Within TASK, an N vacancy in the near-interface region of a SiO2/Si3N4 heterostructure (distance from interface 1 into the amorphous Si3N4: 0.7 Å) (remark: one site in one model; shallow levels aren't counted; the defect moves or rebonds away from this site) is found to have a stable charge with the Fermi level at the VBM of amorphous Si3N4 of 1 e and a stable charge with the Fermi level at the CBM of amorphous Si3N4 of -1 e.